Simulation summary

With RPBE//rev-vdW-DF2, we obtain for the reaction SiH3N(CH3)2* → N(CH3)2* + SiH3* on Si-terminated tetragonal MoSi2(112) precovered with 8.1 Cl per nm² (1.24 nm² cell) (remark: the layer has a lower arrangement that the search missed; the surface itself rearranges; the layer rearranges into a higher form than its reference, and a lower one may exist; may include a further rebuilding of the surface) a TS energy vs. gas-phase reactant of 4.79 eV.
Calculations on a Ga atom (bonded to 5 O; 2.65 Å from the defect) at interstitial H (charge -1; as a hydroxyl; nearest metals Ga at 2.3 Å, Ga at 2.6 Å, In at 2.6 Å, Ga at 2.6 Å and In at 2.7 Å) in amorphous In-Ga-O with In:Ga = 1:1 with HSE06 on r²SCAN geometries (remark: such values missed their lab check; a learned potential made the glass; metals trap two of the electrons, and in HSE06 such forms are almost never as stable as charge +1; includes a lasting rearrangement of the glass) yield a ⁷¹Ga quadrupole coupling constant (C_Q) of 12.9 MHz.
Calculations on the reaction Te-O + NH3 → Te-NH2 + H-O of one molecule with one Te-O bond in amorphous phase of TeO2 (at one 1.84 Å bond picked for a low transition state, with the attacked Te bonded to 4 O, and the leaving O to 1 Te) with r²SCAN+rVV10 (remark: barely checked against measurements; a learned potential made the glass; probably about 0.2 eV too low, to judge by coupled cluster on molecules; the attacked bond doesn't fully break) yield an energy of the activated complex relative to the free gas and the bare glass of 0.95 eV and a reaction barrier measured from the molecule's most stable state beside the bond of 0.82 eV.
With HSE06, we obtain for Ga on As's site next to a vacancy of As in zinc-blende GaAs (F-43m) (in its lowest form at each charge) a donor level (1+/0) above E_v of 0.53 eV, a pressure coefficient of the (+1/0) transition level relative to the valence band maximum of -191 meV/GPa and a pressure coefficient of E_C − ε(+1/0) of 308 meV/GPa.
Calculations on the reaction SiF4* → SiF3* + F* on Si-terminated tetragonal WSi2(112) precovered with 9.6 F per nm² (1.24 nm² cell) with rev-vdW-DF2 (remark: this method missed its lab check on clean surfaces' barriers; the surface itself rearranges; the layer rearranges into a higher form than its reference, and a lower one may exist; an adsorbed state may be short-lived; may include a further rebuilding of the surface) yield a reverse reaction barrier with respect to separately adsorbed products of 1.33 eV.
With HSE06//r²SCAN+rVV10, we obtain for the removal of one surface atom as SiBr3(g) on initially clean Si(111)-(2×2) adatom–rest-atom surface after adsorption of 15.6 Br atoms per nm² (cell area 1.53 nm²) (remark: not checked against measurements; a rebuilt layer, which a real surface needn't reach; an upper bound) a minimum removal energy over the sites sampled, any ligands coming from the surface of 1.24 eV.
With r²SCAN, we obtain for RuSi (Pm-3m) (constant hydrostatic P = 8 GPa, tension ∥ [100], other σ_ij relaxed, σ and ε referenced to the state under P alone) (remark: past the first instability in r2SCAN) a dilatation at 10% applied strain in tension of 4.6 %, a dilatation at 10.9% applied strain in tension of 4.8 %, a dilatation at 12.5% applied strain in tension of 4.9 % and a dilatation at 15% applied strain in tension of 5.1 %.
Calculations on NH2NH adsorbed on the Mo(321) surface precovered with 2.7 × 10^14 CH2CHCH2/cm² (A = 1.11 nm²) with RPBE//rev-vdW-DF2 (remark: the same calculation in rev-vdW-DF2 missed its lab check on clean surfaces) yield a reaction energy of formation from gaseous NH3 and gaseous H2 of 1.54 eV and an E_ads − E_ads(clean surface), positive if weaker of 1.01 eV.
With r²SCAN on HSE06 geometries, we obtain for a defect pair of a H interstitial defect and W on the Hf site in HfZrO4 (Pc) (polar orthorhombic phase, Hf and Zr in alternate (001) planes, charge -1, spin 1, about C1 symmetry, nucleus: O with 1 Hf at 2.03 Å and 2 Zr at 2.03 to 2.13 Å, 2.93 Å from the atom with the most spin) a nuclear quadrupole coupling constant of ¹⁷O of 0.88 MHz and a N↑ − N↓ in the atom's Voronoi cell of 0.015 electrons.
Calculations on an ordered monolayer of the phosphonic acid C6H7O3P (R-PO(OH)2 → RPO3H* + ½ H2, R = phenyl) on pristine (111) facet of Ir (grafting density 3.93 molecules/nm², 2 per simulation cell) with rev-vdW-DF2 (remark: this kind of calculation missed its lab check; such tilts were far too large) yield a mean polar angle of the tail axes w.r.t. the surface normal of 31 degrees.
Calculations on GaAlAs2 (space group P-4m2) with 6.25% of the As atoms replaced by C (1.4×10²¹ cm⁻³) (periodically doped ordered alloy, neutral impurities, r2SCAN cell parameters from before doping, excluding SOC) with HSE06 on r²SCAN geometries (remark: this method missed its lab check) yield an increase in the optical gap ΔE_g,opt of 0.146 eV, an optical (conductivity) effective mass of holes of 0.504 m_e and an unscreened plasma energy ħω_p of 1.94 eV.
With LAK with a full core hole on r²SCAN geometries, we obtain for an O atom (neighbours Ga at 1.84 Å (which has 4 O), In at 2.13 Å (5 O), In at 2.15 Å (5 O); 2.36 Å from the defect) at an O vacancy (charge 0; the missing O was bonded to 1 In, 1 Ga and 2 Zn; nearest metals Zn at 1.6 Å, Zn at 1.6 Å, In at 2.0 Å, Ga at 2.3 Å and Zn at 3.3 Å) in In-Ga-Zn oxide (amorphous, 2:1:3 metal atomic ratio) (broadening = 1 eV, energy calibrated to expt. ZnO peak) (remark: not checked against measurements; a learned potential made the glass) a σ_abs at the only O K-edge peak of 0.94 Mb.